Calculated properties

Calculations on βI-Li2CoSiO4 with r2SCAN+U yield a largest spin moment within a sphere of 2.50 μB and a best other order less best altermagnet of -3.0 meV per magnetic atom.

Calculations on tetragonal Ca2Au4ZnSi3 (calcium gold zinc silicide) (P-4m2) with DFT-r2SCAN yield an interband ε2 (3 eV) of 9.1 and an interband ε2 (5 eV) of 6.1.